| crystal | case | method | remark | soft-mode frequency along a [cm-1] | soft-mode frequency along b [cm-1] | soft-mode frequency along c [cm-1] | soft-mode share of the ionic permittivity along a | soft-mode share of the ionic permittivity along b | soft-mode share of the ionic permittivity along c |
|---|---|---|---|---|---|---|---|---|---|
| rutile TiO2 with 1 Be for Ti and 1 O vacancy in 16 formula units | lowest arrangement found, stress-free, space group P1, the ideal rutile cell's axes a ≤ b | PBEsol | the same calculation in r2SCAN+rVV10 missed its lab check; the rutile cell is partly reconstructed; the rutile cell can't hold a distortion that may lower it; the cell is polar, so this may be a frozen ferroelectric's response; undoped rutile TiO2 comes out much too soft | 70 | 70 | 63 | 0.19 | 0.22 | 0.54 |
| perovskite compound SrZrO₃ | (001)-oriented film under +3% biaxial strain, Pnma phase, pseudocubic axes with a ≤ b | PBEsol | the same calculation in r2SCAN+rVV10 missed its lab check; r2SCAN+rVV10 missed a lab check of how strain shifts anatase's soft mode | 88 | 88 | 112 | 0.43 | 0.43 | 0.40 |
| rutile TiO₂ supercell (16 formula units) containing 1 interstitial H plus 1 Ga substituting for Ti | minimum-energy configuration among those examined, no residual stress, sp. gr. P1, rutile parent-cell axes (a ≤ b) | LDA | the same calculation in r2SCAN+rVV10 missed its lab check; the rutile cell can't hold a distortion that may lower it; undoped rutile TiO2 comes out much too soft | 165 | 75 | 81 | 0.18 | 0.15 | 0.18 |
| rutile TiO2 with 1 B for Ti and 1 Ta for Ti in 8 formula units | lowest arrangement found, stress-free, space group P1, the ideal rutile cell's axes a ≤ b | PBEsol | the same calculation in r2SCAN+rVV10 missed its lab check; the cell is polar, so this may be a frozen ferroelectric's response; undoped rutile TiO2 comes out much too soft | 86 | 112 | 134 | 0.19 | 0.30 | 0.12 |
| Y/F co-doped CaTiO₃ perovskite (1 Y replacing Ti and 1 F replacing O per 8 f.u.) | most stable configuration found, fully relaxed, P1 symmetry, pseudocubic a ≤ b ≤ c | r2SCAN+rVV10 | this method missed its lab check; the cell is polar, so this may be a frozen ferroelectric's response | 94 | 102 | 97 | 0.10 | 0.14 | 0.20 |
| TiO₂ in the rutile structure with Zr occupying 1 of the Ti sites in 8 formula units | P1̄ phase in a (101) film epitaxially constrained to the IrO₂ lattice, referred to ideal rutile axes | PBEsol | the same calculation in r2SCAN+rVV10 missed its lab check; for one orientation of the dopants; r2SCAN+rVV10 missed a lab check of how strain shifts anatase's soft mode; undoped rutile TiO2 comes out much too soft | 48 | 48 | 48 | 0.42 | 0.29 | 0.39 |
| rutile TiO2 with 2 Al for Ti and 1 O vacancy in 16 formula units | lowest arrangement found, stress-free, space group Fmm2, the ideal rutile cell's axes a ≤ b | LDA | the same calculation in r2SCAN+rVV10 missed its lab check; functionals disagree on whether it's polar; the cell is polar, so this may be a frozen ferroelectric's response; undoped rutile TiO2 comes out much too soft | 84 | 84 | 56 | 0.38 | 0.38 | 0.72 |
| a (001) superlattice of rutile TiO2 and SiO2 | 7 and 1 cation planes in turn, stress-free, space group C2/m, the ideal rutile cell's axes a ≤ b | r2SCAN+rVV10 | this method missed its lab check; undoped rutile TiO2 comes out much too soft | 87 | 87 | 125 | 0.11 | 0.11 | 0.47 |
| TiO₂ in the rutile structure with Al on 2 of the Ti sites and 1 O site left vacant in 8 formula units | lowest-energy arrangement considered, +1% biaxial epitaxial strain, (101) film, SG P1, axes as in ideal rutile | r2SCAN+rVV10 | this method missed its lab check; r2SCAN+rVV10 missed a lab check of how strain shifts anatase's soft mode; undoped rutile TiO2 comes out much too soft | 264 | 264 | 133 | 0.13 | 0.20 | 0.40 |
| layered perovskite Sr₂TiO₄ (Ruddlesden-Popper type) with Ba occupying 4 of the Sr sites in every 4 formula units | lowest arrangement found, stress-free, space group P4/nmm, the ideal Ruddlesden-Popper cell's axes a ≤ b | LDA | the same calculation in r2SCAN+rVV10 missed its lab check | 91 | 91 | 212 | 0.16 | 0.16 | 0.37 |
| perovskite compound CaTiO₃ | epitaxial (001) film, -1% in-plane biaxial strain, P21/m symmetry, axes apc ≤ bpc | LDA | the same calculation in r2SCAN+rVV10 missed its lab check; functionals disagree on whether it's polar; r2SCAN+rVV10 missed a lab check of how strain shifts anatase's soft mode | 151 | 141 | 61 | 0.44 | 0.39 | 0.98 |
| perovskite compound SrTiO₃ | (111) film, -0.5% epitaxial strain, P1 phase, pseudocubic setting a ≤ b ≤ c | PBEsol | the same calculation in r2SCAN+rVV10 missed its lab check; functionals disagree on whether it's polar; the cell is polar, so this may be a frozen ferroelectric's response; its symmetry isn't settled; r2SCAN+rVV10 missed a lab check of how strain shifts anatase's soft mode; omits the quantum motion that keeps real SrTiO3 non-polar | 65 | 28 | 28 | 0.14 | 0.11 | 0.35 |
| rutile TiO₂ supercell (8 formula units) containing 1 interstitial H plus 1 Y substituting for Ti | minimum-energy configuration among those examined, no residual stress, sp. gr. P1, rutile parent-cell axes (a ≤ b) | LDA | the same calculation in r2SCAN+rVV10 missed its lab check; undoped rutile TiO2 comes out much too soft | 184 | 184 | 108 | 0.18 | 0.34 | 0.31 |
| rutile-structured TiO₂ | epitaxial (001) film fully strained on a WO₂ substrate, I4̄ phase, parent rutile axes a ≤ b | LDA | the same calculation in r2SCAN+rVV10 missed its lab check; r2SCAN+rVV10 missed a lab check of how strain shifts anatase's soft mode; undoped rutile TiO2 comes out much too soft | 148 | 148 | 212 | 0.38 | 0.38 | 0.20 |
| TiO₂ in the rutile structure with Si occupying 1 of the Ti sites in 8 formula units | fully strained epitaxial (101) film on MoO₂, P1 phase, ideal rutile axes | PBEsol | the same calculation in r2SCAN+rVV10 missed its lab check; the cell is polar, so this may be a frozen ferroelectric's response; r2SCAN+rVV10 missed a lab check of how strain shifts anatase's soft mode; undoped rutile TiO2 comes out much too soft | 89 | 59 | 113 | 0.15 | 0.27 | 0.16 |
| TiO₂ in the rutile structure with Mg on 1 of the Ti sites and 1 O site left vacant in 8 formula units | most stable configuration considered, (001) epilayer with +2% biaxial strain, P1 symmetry, undistorted rutile axes ordered so that a ≤ b | PBEsol | the same calculation in r2SCAN+rVV10 missed its lab check; functionals disagree on whether it's polar; the cell is polar, so this may be a frozen ferroelectric's response; r2SCAN+rVV10 missed a lab check of how strain shifts anatase's soft mode; undoped rutile TiO2 comes out much too soft | 65 | 65 | 87 | 0.31 | 0.35 | 0.68 |